Simulation summary

We ran GGA-PBEsol on Ti2TaPd3Ge3 (titanium tantalum palladium germanide) [Amm2] ((100) plane strained biaxially by +3%) and found that its density of states within about 0.2 eV of the Fermi level is 0.561 states/eV per atom.